First-principles data

formula & symmetry & method & result \\
\hline
Re$_2$U & No. 63 & r2SCAN meta-GGA & elastic constant (C44) 9.3 GPa; elastic constant (C55) 31.1 GPa; elastic constant (C66) 45.6 GPa \\
SrHf$_4$P$_6$O$_{24}$ & No. 148 & r2SCAN meta-GGA & elastic constant (C11) 108 GPa; elastic constant (C12) 11.0 GPa; elastic constant (C13) 58.1 GPa; elastic constant (C33) 150 GPa; elastic constant (C44) 68.9 GPa; elastic constant (C14) -14.8 GPa \\
Li2Ba2ThS5 & C2/m & r²SCAN+rVV10 & elastic constant (C11) 67.4 GPa; elastic constant (C12) 34.9 GPa; elastic constant (C13) 27.7 GPa; elastic constant (C22) 105 GPa; elastic constant (C23) 28.9 GPa; elastic constant (C33) 60.6 GPa \\
Cu$_2$YBaGe$_2$ & No. 164 & r2SCAN meta-GGA & elastic constant (C11) 143 GPa; elastic constant (C12) 25.5 GPa; elastic constant (C13) 49.2 GPa; elastic constant (C33) 84.2 GPa; elastic constant (C44) 34.0 GPa; elastic constant (C14) 6.0 GPa \\